Simulation summary

gaseous ZnEt(NEt2)⁻, doublet, anion of: (diethylamido)(ethyl)zinc | ωB97X-D3(BJ) (remark: the ion is at best metastable) | ZPE: 5.458 eV
gaseous Pt(O2CH)2⁻, doublet, rearranged, anion of: bis(formato)platinum | ωB97X-D3(BJ) | ZPE: 1.264 eV